Computed values

rhombohedral Bi2FeAlO6 (space group #146) was studied in LAK (remark: not the ground state), where its magnetic moment equals 0.5 μB/atom. Within revTPSS, Co4C2AsCl (space group P-6m2) (at 8 GPa) is found to have a N(E) within ~0.2 eV of E_F of 0.393 states/eV per atom. Within PBEsol, trigonal Cd2MgS3 (space group #156) is found to have an average electron effective mass of 0.16 mₑ. PbAl2 (space group Immm) was studied in PBE, where its formation energy from the elements equals 0.2 eV per atom. monoclinic VSn3S8 (space group #10) was studied in r2SCAN+rVV10, where its N(E) within ~0.4 eV of E_F equals 0.270 states/eV per atom, its DOS spin polarization near E_F equals 66.12 % and its largest single-site spin moment (m_max) equals 1.165 Bohr magnetons. HfO2 (space group Pbcn) was studied in HSE06, where its theoretical energy gap equals 6.4 eV. Measurements on HfO2 (phase not stated) find a band gap of 5.68 eV. Bi8Se3S (space group P3m1) (+1.6% uniaxial strain along [0001]) was studied in PBE (remark: doubtful), where its E_strained − E_unstrained equals 1.140 meV atom⁻¹. Within PBE, orthorhombic Na2CdGeO4 (space group #25) is found to have an atomic volume of 12 Å^3/atom. Within PBE, cubic NbNiSi (space group #216) is found to have an atomic volume of 15 Å^3/atom. Within PBE, SnSe (space group Fm-3m) (on the lattice of CdSe) is found to have an avg. NN distance r_NN of 2.874 Å and a ⟨d_NN⟩ (Sn site, 6-fold coordination) of 2.874 Å. CaFCl (space group P63/mmc) (-1% biaxial strain in the (11-20) plane) was studied in LDA, where its theoretical energy gap equals 5.2 eV. Within GFN1-xTB (tight binding), monoclinic ordered Sn0.5Ge0.5 (space group #6) is found to have an atomic volume of 28 Å^3/atom.